Computed values

PBEsol gives a neutral As vacancy defect (v_As) (next to 2 Ga and 2 In) in In₂Ga₂AlAs₅ in I4̄m2, #119 (30-atom supercell, referenced to the pure elements) an E_f of 2.53 eV.
SevenNet-l3i5 (machine-learned potential) predicts that a neutral B interstitial defect (Bᵢ) in Mg₃RhAl₃Si₂ in P31m, #157 (54-atom supercell, referenced to the pure elements) has an E_f of 0.98 eV.